Computed values

Crystal & Space group & Case & Method & Remark & Result & experiment \\
\hline
HfSeTe & P3m1 & As substituting for Se (site 1 of 4), 1 in 16 & DFT (r2SCAN) & - & density of states within about 0.4 eV of the Fermi level 0.175 states/eV per atom & - \\
tetragonal LaPdSb2(100) slab & P4/nmm & film 9.0 angstroms in thickness & optB88-vdW & - & theoretical band gap 0.00 eV & - \\
tetragonal MnFe2Ni & P4mm & - & DFT (PBEsol) & doubtful & net magnetic moment 0.65 μB/atom & - \\
tetragonal Ga4AlSb5(100) slab & I-4m2 & film 4.3 angstroms in thickness & hybrid DFT (HSE06) & - & theoretical band gap 1.52 eV & Al0.2Ga0.8Sb (alloy, F-43m): band gap = 0.94 eV (300 K, cast ingot, p-type 8.6e17 to 2.8e18 cm-3, optical) \\
cubic ScRu2Bi(110) slab & Fm-3m & film 6.8 angstroms in thickness & DFT (PBEsol) & - & surface energy 1.73 J/m2 & - \\
orthorhombic Ti3TaW4(010) slab & Cmm2 & film 9.0 angstroms in thickness & hybrid DFT (HSE06) & - & density of states within about 0.2 eV of the Fermi level 0.916 states/eV per atom & - \\
SrSnS2F & P4/nmm & - & DFT (r2SCAN) & - & lattice constant a 3.905 Å; lattice constant c 14.07 Å; density 4.481 g/cm³; mean distance to the nearest neighbour 2.503 Å; shortest distance between two atoms 2.407 Å & - \\
tetragonal Zr2FeSi2(100) slab & P4/mbm & film 9.2 angstroms in thickness & DFT-LDA & - & work function 3.93 eV & - \\